Compound; Symmetry; Case; Functional; DOS near E_F (about ±0.2 eV) [states/eV per atom]
Y₂ScIn₂ intermetallic; P4/mbm, No. 127; (1 0 0) face, 11.7-Å-thick slab; r2SCAN+D3(BJ); 0.960